Computed values

We ran HISS on the point defect Si_Hf in baddeleyite-type HfO2 (spin magnetic moments of 0 and 1 μB in charge states 0 and -1, respectively, metastable in charge state 0) (remark: one vibration describes it poorly; such values missed their lab check) and found that its Huang–Rhys factor in charge state 0, starting from the geometry of charge state -1 is 49, its effective mode energy in charge state 0, one-dimensional 0/-1 configuration coordinate is 43 meV and its effective mode energy in charge state -1, one-dimensional 0/-1 configuration coordinate is 31 meV.